According to HSE, a tin–strontium defect pair (SnHf–SrHf) in monoclinic hafnium oxide (charge -1, spin 1/2, about C1 symmetry, nucleus: O with 1 O at 2.12 Å and 3 Hf at 2.14 to 2.19 Å, with the most spin) (remark: this charge is never the stable one) has an a_iso(¹⁷O) of -72.7 MHz, an anisotropic part b of the ¹⁷O hyperfine interaction (A∥ = a_iso + 2b) of -86.0 MHz, an oxygen-17 quadrupole coupling constant (QCC) of -7.95 MHz, an EFG asymmetry parameter η of 0.18, a spin-up minus spin-down electron count in the atom's Voronoi cell of 0.525 electrons and a site-projected net spin of s character (PAW sphere) of 0.012 electrons.
At the PBEsol on HSE06 geometries level, a carbon–gallium defect pair (CO–GaZr) in monoclinic zirconia in P21/c (charge 0, spin 1/2, on the O site with 3 Zr at a mean 2.09 Å, about C1 symmetry, nucleus: O with 1 C at 1.43 Å and 3 Zr at 2.17 to 2.30 Å, 1.43 Å from the atom with the most spin) (remark: this charge is never the stable one) shows an a_iso(¹⁷O) of -3.14 MHz, an anisotropic part b of the ¹⁷O hyperfine interaction (A∥ = a_iso + 2b) of -14.9 MHz, an oxygen-17 quadrupole coupling constant (QCC) of -5.98 MHz and a spin-up minus spin-down electron count in the atom's Voronoi cell of 0.096 electrons.
According to r²SCAN on HSE06 geometries, a calcium–fluorine defect pair (CaAl–FO) in α-alumina in R-3c (charge -1, spin 1/2, about C1 symmetry, nucleus: O with 4 Al at 1.82 to 2.04 Å, 2.03 Å from the atom with the most spin) (remark: this charge is never the stable one; in a test radical the isotropic part was over 25% off the all-electron value) has an a_iso(¹⁷O) of -155 MHz and an anisotropic part b of the ¹⁷O hyperfine interaction (A∥ = a_iso + 2b) of -10.6 MHz.